| Compound | Space group | System | Method | Remark | Result |
|---|---|---|---|---|---|
| orthorhombic N₂SiZn | #33 | (001)-plane biaxial strain: +1%, cell clamped out of plane | r2SCAN | - | harmonic average of the effective mass of holes over crystal directions 1.128 m_0; strain energy Es 3.172 meV/atom; average in-plane stress (tensile positive) 5.074 GPa |
| monoclinic ordered Sn₀.₂₅Si₀.₇₅O₂ | #5 | constrained to the GeSi₃O₈ lattice | PBEsol | doubtful | harmonic average of the effective mass of holes over crystal directions 3.588 m_0 |